First-principles data

When the Σ3 (112)[1-10] symmetric tilt grain boundary in bcc Mo (elongated normal to the grain boundary at 0 K with transverse dimensions constrained, 20-site bicrystal of least width 2.7 Å, boundaries separated by 13 Å, 450 eV plane-wave cutoff, strain based on the clean bicrystal's length, positive values tensile) is calculated with GGA-PBEsol, the σn at ε = 0% is 0.2 GPa, the σn at ε = 3% is 11.7 GPa, the σn at ε = 6% is 20.6 GPa, the σn at ε = 9% is 27.3 GPa, the σn at ε = 12% is 32.6 GPa and the σn at ε = 15% is 36.5 GPa.